DFT results

crystal, space group, system, method, remark, result
Ta2PdSe6, C2/m, -, optB88-vdW, -, "near-Fermi-level density of states (DOS, window half-width ≈ 0.2 eV) 0.144 states/eV per atom"
PdNi₂, I4/mmm, "substitutional gold impurity at the nickel site, substituted fraction x = 1/18", PBE, -, substitution energy 0.2 eV
Nb3W3C5, Cm, -, PBE, -, "near-Fermi-level density of states (DOS, window half-width ≈ 0.4 eV) 0.410 states/eV per atom"
RhCo, -, "(001) film, about 8 Å thick ({10-11} on the underlying hexagonal axes), with Ni for the outermost Co", r2SCAN, -, work function 4.7 eV
Na₂Au₂TeSe, Amm2, "(010) slab, thickness t = 9.3 Å", PBEsol, -, calculated direct band gap 2.074 eV
CdSnF₆, R3̄, "substitutional gallium impurity at the tin site, biaxial ε∥ = +3% on (0001), doping level 1/4", PBE+D3(BJ), doubtful, total spin moment ms of the cell 0.000 Bohr magnetons; largest local magnetic moment (spin contribution) 0.000 Bohr magnetons
NiCu, -, "(112̄0) slab, thickness ≈ 7 Å, indexed as {110} in the underlying cubic cell", LDA, -, net magnetization 0.2 μB per atom
SnSb₂Te₄, R3̄m, "free-standing 2D crystal, 1-layer slab", LDA, -, enthalpy of formation -0.1 eV/atom